Calculated properties

amorphous indium gallium oxide with an atomic In:Ga ratio of 1:1, O atom (bonded to 2 In and 1 Ga; 2.91 Å from the defect) at an O vacancy holding one H (charge +1; as H on metal; the missing O was bonded to 1 In and 2 Ga; nearest metals Ga at 1.9 Å, Ga at 1.9 Å, In at 2.4 Å, In at 3.4 Å and Ga at 3.5 Å)
functional: r²SCAN
remark: not checked against measurements; a learned potential made the glass; without the cell's charged background, about 0.2 eV higher per unit of positive charge; with the core hole its sign may differ
initial-state O 1s binding energy relative to the average for oxygen in the defect-free film: 0.21 eV
initial-state ΔBE(O 1s) vs. the same atom without the defect: 0.20 eV

amorphous indium gallium oxide with an atomic In:Ga ratio of 2:1, O atom (bonded to 1 In and 3 Ga; to 3 Ga without the defect; 3.87 Å from the defect) at an O vacancy holding two H (charge 0; as two H on metals; the missing O was bonded to 2 In and 2 Ga; nearest metals In at 1.9 Å, Ga at 2.1 Å, In at 2.1 Å, Ga at 2.9 Å and Ga at 3.4 Å)
functional: r²SCAN
remark: not checked against measurements; a learned potential made the glass; includes a lasting rearrangement of the glass; with the core hole its sign may differ
initial-state O 1s binding energy relative to the average for oxygen in the defect-free film: 0.87 eV
initial-state ΔBE(O 1s) vs. the same atom without the defect: 0.20 eV